Computed values

At the HSE06 level, a silicon dangling bond with three oxygen back bonds near the interface between SiO2 and Si(001) (model 4) (3.3 Å into the amorphous SiO2 from interface 1, total charge 0, reaction: Si• + H2 → Si-H + H) (remark: one path at one site in one model; this method missed its lab check) shows an energy of the initial state relative to the neutral dangling bond alone and H2 in the gas of 0.13 eV, an energy of the transition state relative to the neutral dangling bond alone and H2 in the gas of 0.64 eV and a reaction energy from separated reactants to separated products of 0.30 eV.
According to r2SCAN, a dangling bond on a Ga atom back-bonded to two As and one O, near the interface between Al2O3 and GaAs(001) terminated by Ga (0.5 Å into the GaAs from interface 2, the lower cation-terminated (001) face of GaAs against Al2O3, total charge 0, reaction: Ga• + H2 → Ga-H + H) (remark: one path at one site in one model; the released atom ends up bonded, not free; not checked against measurements) has an energy of the initial state relative to the neutral dangling bond alone and H2 in the gas of 0.26 eV, an energy of the transition state relative to the neutral dangling bond alone and H2 in the gas of 0.85 eV, an energy of the final state relative to the neutral dangling bond alone and H2 in the gas of 0.34 eV and a reaction energy from separated reactants to separated products of 1.39 eV.
At the RPBE level, a threefold-coordinated Ga atom with one dangling bond and three N neighbours, near the interface between SiO2 and the polar faces of GaN (0.7 Å into the GaN from interface 1, the Ga face, (0001), of GaN against SiO2, total charge 0, reaction: Ga• + H2 → Ga-H + H) (remark: one path at one site in one model; the released atom ends up bonded, not free; the reactants have a lower arrangement; not checked against measurements) shows an energy of the initial state relative to the neutral dangling bond alone and H2 in the gas of 0.87 eV.
At the HSE06 level, a C dangling bond (backed by three Si) near the interface of nitrided SiO2 on 4H-SiC(11-20) (0.7 Å into the 4H-SiC from interface 2, total charge 0, reaction: C• + H2 → C-H + H) (remark: one path at one site in one model; this method missed its lab check) shows an energy of the initial state relative to the neutral dangling bond alone and H2 in the gas of 0.06 eV, an energy of the transition state relative to the neutral dangling bond alone and H2 in the gas of 0.62 eV, an energy of the final state relative to the neutral dangling bond alone and H2 in the gas of 0.11 eV and a reaction energy from separated reactants to separated products of 0.07 eV.
At the r2SCAN level, a dangling bond of O3≡Si• type near the SiO2/Si0.75Ge0.25(001) interface (Si0.75Ge0.25 strained to Si) (3.6 Å into the amorphous SiO2 from interface 2, total charge 0, reaction: Si• + H2 → Si-H + H) (remark: one path at one site in one model; the same calculation in HSE06 missed its lab check) shows an energy of the initial state relative to the neutral dangling bond alone and H2 in the gas of -0.02 eV, an energy of the transition state relative to the neutral dangling bond alone and H2 in the gas of 0.44 eV and a reaction energy from separated reactants to separated products of 0.44 eV.
At the r2SCAN+rVV10 level, a dangling bond on an N atom bonded to two Si, near Si3N4/polar-Al0.25Ga0.75N interfaces (3.3 Å into the amorphous Si3N4 from interface 1, the metal face, (0001), of Al0.25Ga0.75N against Si3N4, total charge 0, reaction: N• + H2 → N-H + H) (remark: one path at one site in one model; not checked against measurements) shows an energy of the initial state relative to the neutral dangling bond alone and H2 in the gas of 0.34 eV, an energy of the transition state relative to the neutral dangling bond alone and H2 in the gas of 0.52 eV, an energy of the final state relative to the neutral dangling bond alone and H2 in the gas of -0.19 eV and a reaction energy from separated reactants to separated products of -0.09 eV.
At the HSE06 level, a Ge dangling bond backed by two O and one Ge near the GeO2/Ge(001) interface (model 2) (1.1 Å into the amorphous GeO2 from interface 1, total charge 0, reaction: Ge• + H2 → Ge-H + H) (remark: one path at one site in one model; not checked against measurements) shows an energy of the initial state relative to the neutral dangling bond alone and H2 in the gas of 0.15 eV, an energy of the transition state relative to the neutral dangling bond alone and H2 in the gas of 1.41 eV and a reaction energy from separated reactants to separated products of 1.30 eV.
According to r2SCAN, a Si dangling bond (backed by three Si) near the interface of HfO2/SiO2 on Si(001) (model 2) (0.6 Å into the Si from interface 1, the upper (001) face of Si against SiO2, total charge 0, reaction: Si• + H2 → Si-H + H) (remark: one path at one site in one model; the same calculation in HSE06 missed its lab check) has an energy of the initial state relative to the neutral dangling bond alone and H2 in the gas of -0.05 eV, an energy of the transition state relative to the neutral dangling bond alone and H2 in the gas of 1.12 eV and a reaction energy from separated reactants to separated products of 1.20 eV.
At the LC-ωPBE level, an N dangling bond (backed by two Si and one Ga) near the interface of Si3N4 on the polar faces of GaN (1.1 Å into the amorphous Si3N4 from interface 1, the Ga face, (0001), of GaN against Si3N4, total charge 0, reaction: N• + H2 → N-H + H) (remark: one path at one site in one model; the released atom ends up bonded, not free; an end point may not be fully relaxed; not checked against measurements) shows an energy of the initial state relative to the neutral dangling bond alone and H2 in the gas of 1.88 eV and a reaction energy from separated reactants to separated products of 0.13 eV.
According to LC-ωPBE, a Si3≡C• dangling bond near the Al2O3/4H-SiC(0001) interface (0.9 Å into the 4H-SiC from interface 2, the C face, (000-1), of 4H-SiC against Al2O3, total charge 0, reaction: C• + H2 → C-H + H) (remark: one path at one site in one model; the released atom ends up bonded, not free; the same calculation in HSE06 missed its lab check) has an energy of the initial state relative to the neutral dangling bond alone and H2 in the gas of 0.94 eV, an energy of the transition state relative to the neutral dangling bond alone and H2 in the gas of 1.03 eV and a reaction energy from separated reactants to separated products of 0.16 eV.
At the RPBE level, the Si dangling bond with one back bond each to Ge, O and Si near the SiO2/Si0.5Ge0.5(001) interface (Si0.5Ge0.5 strained to Si) (0.7 Å into the Si0.5Ge0.5 from interface 2, total charge 0, reaction: Si• + H2 → Si-H + H) (remark: one path at one site in one model; the released atom ends up bonded, not free; the same calculation in HSE06 missed its lab check) shows an energy of the initial state relative to the neutral dangling bond alone and H2 in the gas of 0.85 eV, an energy of the transition state relative to the neutral dangling bond alone and H2 in the gas of 1.18 eV and a reaction energy from separated reactants to separated products of 1.46 eV.
At the HISS level, a Si dangling bond back-bonded to three Si atoms near the Al2O3/Si(001) interface (0.9 Å into the Si from interface 1, the upper (001) face of Si against Al2O3, total charge 0, reaction: Si• + H2 → Si-H + H) (remark: one path at one site in one model; the bonds that change differ from those named; the released atom ends up bonded, not free; the same calculation in HSE06 missed its lab check) shows an energy of the initial state relative to the neutral dangling bond alone and H2 in the gas of 0.34 eV, an energy of the transition state relative to the neutral dangling bond alone and H2 in the gas of 1.39 eV, an energy of the final state relative to the neutral dangling bond alone and H2 in the gas of -0.32 eV and a reaction energy from separated reactants to separated products of 1.28 eV.